Simulation summary

4H-carborundum, W_Si, 4H polytype, charge 0, spin 1, on the quasi-cubic site of Si, about C3v symmetry | PBEsol on HSE06 geometries | combined contribution of all carbon atoms to the net spin magnetisation: 0.39 electrons | combined contribution of all silicon atoms to the net spin magnetisation: 0.39 electrons | combined contribution of all tungsten atoms to the net spin magnetisation: 1.23 electrons